At the Meep, on r2SCAN level, Ca6Al7O16 [I-43d] shows a wire-grid polarizer extinction ratio at 193 nm of 2.1 dB and a wire-grid polarizer transmittance at 193 nm of 83 %.

At the r2SCAN level, tetragonal Mn2AgZn9 [P4/mmm] shows a volume of 14.2 A^3/atom.

According to r2SCAN, orthorhombic Sc2RhCu [Pmma] has a transport spin polarization (negative if minority spins dominate) of 0.00 %, a lowest plasma frequency ω_p along any direction of 3.69 eV, an ω_p (maximum over directions) of 5.08 eV, a resistivity × mean free path (ρλ) of 12.7 10⁻¹⁶ Ω m², a resistivity–mean free path product along the most favorable axis of 10.2 10⁻¹⁶ Ω m² and a resistivity × electron MFP, worst axis of 18.5 10⁻¹⁶ Ω m².

At the r2SCAN level, the (100) surface of GdIrSi3 [I4mm] shows a surface energy per unit area of 1.33 J/m².

According to r2SCAN+rVV10, the (102) surface of ZnSiBi2 [I-42d] has a surface energy per unit area of 0.60 J/m².

At the r2SCAN+rVV10 level, monoclinic AsTeS3 [P21/m] shows a mass density of 4.05 g/cm³, an E_hull (compound itself excluded from the hull) of 133 meV/atom, a cohesive energy E_c of 2.91 eV per atom and a D(E_F) of 0.32 per eV per atom.

At the Boltzmann transport at a constant relaxation time (r2SCAN's bands fitted to HSE06's, with spin-orbit coupling) level, monoclinic Cu2CdGeTeS3 [Cm] (temperature: 600, bands: hse06, doping: 19) shows a thermopower at 600 K for 10¹⁹ cm⁻³ hole doping within the constant scattering time approximation of 450 uV/K, a transport effective mass at a hole density of 10¹⁹ cm⁻³ and 600 K of 0.77 mₑ, a complexity factor at 600 K under 10¹⁹ cm⁻³ hole doping of 3.2, a maximum p-type power factor at 600 K (τ = 10 fs) of 38.5 μW/(cm K²), a peak thermoelectric power factor (PF) for holes along the most favourable axis at 600 K with a constant relaxation time of 10 fs of 72.6 μW/(cm K²) and a thermoelectric power factor (PF) anisotropy ratio, best/worst axis, with hole doping optimised for the best axis (T = 600 K) of 4.3.

At the DD-r2SCANH with spin-orbit coupling level, orthorhombic BaZn2O3 [Immm] shows a theoretical bandgap energy of 4.08 eV.

According to r2SCAN, monoclinic Ba2PbTeO6 [C2/m] has a r2SCAN-calculated ε_inf of 4.58.

At the r2SCAN level, Ca2Sb2O7 [Fd-3m] shows a mass density of 5.23 g/cm³, an E_hull (compound itself excluded from the hull) of 27 meV/atom and a cohesive energy E_c of 4.98 eV per atom.

At the r2SCAN level, tetragonal BaMnAsF [P4/nmm] shows a compression modulus of 53 GPa.

According to linear response in r2SCAN, hexagonal MgZr3C2 [P63/mmc] has an EPC constant λ of 0.21.

At the PBEsol level, orthorhombic Ag3Au2Sn [Fddd] shows a compression modulus of 123 GPa.

At the HSE06 level, xenotime terbium(III) phosphate (remark: 4f levels left out) shows a theoretical smallest valence-to-conduction band separation at the same k-point of 7.97 eV.

According to r2SCAN+rVV10, the (20-1) face of monoclinic Cu2ZnSnTe2Se2 [C2] has a surface energy per unit area of 0.53 J/m².

According to HSE06, hexagonal Ba3Sr3Sb2N2 [P63/mmc] has a theoretical smallest valence-to-conduction band separation at the same k-point of 1.34 eV.

According to r2SCAN, hexagonal Ti4SnN3 [P63/mmc] has a net spin moment of 0.00 μ_B/atom.

According to r2SCAN, trigonal MgSb4Se7 [P-3m1] has a net spin moment of 0.00 μ_B/atom.

According to anisotropic Eliashberg theory in r2SCAN, La2ZnBi4 [P-4m2] has an anisotropic Migdal–Eliashberg critical temperature T_c calculated with r²SCAN of 0.1 K.

At the r2SCAN+rVV10 level, tetragonal CaCdZn2Se4 [I-4] shows a volume of 26.6 A^3/atom.

At the an optimally tuned hybrid (PBE-based) level, open-framework Si (Si24) [Cmcm] shows a theoretical direct–fundamental bandgap difference (optimally tuned hybrid functional) of 0.07 eV, a tuned fraction of short-range exact exchange of 18.8 % and a mean-square spread of the Wannier orbital chosen for optimal tuning of 2.23 Å².

According to BSE on r2SCAN, wurtzite-derived zinc titanium nitride has a N K-edge linear dichroism of 1.32 Mb and a BSE depth of the lowest-energy N K-edge XAS peak below the CBM of -0.1 eV.

At the r2SCAN level, the (111) surface of V4MoMn [P4/mmm] shows a vacuum work function of 4.17 eV.

According to r2SCAN+rVV10, Sc5Ge2Te2 [Cmce] has a mass density of 5.32 g/cm³, an E_hull (compound itself excluded from the hull) of 25 meV/atom, a cohesive energy E_c of 4.92 eV per atom and a D(E_F) of 0.70 per eV per atom.